YbPdBi [F-43m], (110) surface, 11.7 Å film
functional: HSE06
work function: 3.83 eV